{"compound": "[WO2Cl2(OH)2]²⁻ dianion in the aqueous phase", "system": "octahedral, singlet", "method": "B3LYP-D4/C-PCM with 12 explicit outer waters", "mean bond length from W to Cl [Å]": 2.772, "mean bond length from W to oxo [Å]": 1.751, "mean bond length from W to hydroxide [Å]": 1.919, "number of hydrogen bonds donated to the outer waters": 2, "number of hydrogen bonds accepted from the outer waters": 9}